Calculated properties

LAK on r2SCAN geometries gives an O atom (bonded to 1 Ga and 2 Zn; 2.89 Å from the defect) at interstitial H (charge +1; as a hydroxyl; nearest metals Ga at 2.5 Å, Zn at 2.7 Å, Zn at 2.7 Å, In at 2.8 Å and Zn at 2.8 Å) in amorphous InGaZnO₄ quenched at 3 K/ps (remark: such values missed their lab check; a learned potential made the glass) a C_Q(¹⁷O) of 5.23 MHz.